Crystal  Case  Method  Remark  Core-level O 1s binding-energy shift (relative to its element's mean in the defect-free film) [eV]
InGaZnO₄ (amorphous)  O atom (neighbours Ga at 1.84 Å (which has 4 O), Ga at 1.85 Å (4 O), In at 2.21 Å (6 O)), no defects, quench #8  HSE06 ΔSCF on r²SCAN geometries  not checked against measurements; a learned potential made the glass  0.46